Formula & Symmetry & Method & Work function [eV] \\
\hline
(110) YSc2TlN surface & No. 123 & DFT-r2SCAN & 3.55 \\